DFT results

## ordered NbAs$_{0.5}$P$_{0.5}$ (space group Pc)
r2SCAN results
formation energy: -0.94 eV per atom

## InGa$_6$P$_4$Sb$_3$ (space group Cm)
r²SCAN+D3(BJ)-ATM results
formation energy: -0.31 eV per atom

## MgAgZn$_2$Se$_4$ (space group I$\bar{4}$2m)
PBEsol results
formation energy: -0.56 eV per atom

## SrCuRuGe2 (space group I-4m2)
PBEsol results
formation energy: -0.37 eV per atom